Computed values

Ni<sub>3</sub>In<sub>2</sub>Pb<sub>5</sub> in I4/mmm, no spin by r2SCAN+rVV10 → atomic volume 21.9 Å³/atom
Y<sub>2</sub>ZnNiSe<sub>5</sub> in P1 by r2SCAN+rVV10 → atomic volume 25.1 Å³/atom
TaVI<sub>6</sub> in Fdd2 by r2SCAN → elastic shear modulus 5 GPa, modulus of elasticity in tension 13 GPa
In<sub>2</sub>MoO<sub>3</sub> in P2<sub>1</sub>/c by r2SCAN → crystallographic density D<sub>x</sub> 6.31 g/cc, formation energy with respect to competing phases 54 meV/atom, cohesive energy 4.68 eV per atom, density of states at the Fermi level 0.20 per eV per atom
ThScAu<sub>2</sub>InSn in P-4m2 by HSE06 → calculated smallest direct gap 0.38 eV
FeCo<sub>10</sub>B<sub>3</sub> in Fm-3m by r2SCAN → atomic volume 9.9 Å³/atom
HgF2 in Cmce by r2SCAN → crystallographic density D<sub>x</sub> 9.32 g/cc, formation energy with respect to competing phases 22 meV/atom, cohesive energy 2.33 eV per atom [expt.: HgF2 (Fm-3m): cohesive energy = 2.25 eV per atom (heats of formation)]
BaInNb<sub>2</sub>N<sub>5</sub> in Pnma by r2SCAN → crystallographic density D<sub>x</sub> 5.78 g/cc, formation energy with respect to competing phases 14 meV/atom, cohesive energy 5.52 eV per atom
K<sub>2</sub>GeSi<sub>3</sub>O<sub>9</sub> in P6<sub>3</sub>/m by r2SCAN → heat of formation -2.65 eV per atom
Sr4SnO5 in P21 by r2SCAN → atomic volume 17.2 Å³/atom
InCrBr<sub>7</sub> in P-1 by r2SCAN+U+rVV10 → heat of formation -0.88 eV per atom
thallium gallium diselenide in I4/mcm by r2SCAN+rVV10 → elastic shear modulus 18 GPa, modulus of elasticity in tension 46 GPa
BiGeRuO7 in C2221 by r2SCAN+rVV10 → max. atomic moment 0.32 Bohr magnetons, saturation magnetic polarisation J<sub>s</sub> 0.00 T, magnetic energy difference ΔE = E<sub>other</sub> − E<sub>FM</sub> (lowest-energy other order) -9 meV per magnetic atom
Tl<sub>2</sub>TiO<sub>5</sub> in Pnma by an optimally tuned hybrid with spin-orbit coupling → calculated band-gap energy 1.99 eV
Zn<sub>2</sub>TiWN<sub>4</sub> in R3m by r2SCAN → crystallographic density D<sub>x</sub> 8.27 g/cc, cohesive energy 5.04 eV per atom
RhC<sub>2</sub>O<sub>5</sub> in Pbam by r2SCAN+rVV10 → net magnetic moment μ 0.00 μB per atom
Ba<sub>2</sub>LaAg<sub>2</sub> in Cmcm by r2SCAN → heat of formation -0.17 eV per atom
Mg<sub>5</sub>SeS<sub>4</sub> in I4/mmm by r2SCAN → net magnetic moment μ 0.00 μB per atom
PO2 in R3m by r2SCAN+rVV10 → elastic shear modulus 32.1 GPa, modulus of elasticity in tension 80.4 GPa
TiTa<sub>2</sub>Cr<sub>6</sub> in I4<sub>1</sub>/amd by r2SCAN → heat of formation 0.05 eV per atom
Na<sub>21</sub>CaZr<sub>12</sub>O<sub>35</sub>(NO<sub>2</sub>) in Cm by HSE06 → calculated band-gap energy 4.09 eV
vanadium beryllide in I4/mmm by r2SCAN → K<sub>0</sub> 132 GPa
SrAlO<sub>2</sub>F in P6<sub>3</sub>/mmc by r2SCAN → heat of formation -3.47 eV per atom
germania(110) surface in Fd-3m by r2SCAN → surface energy γ 0.96 J/m^2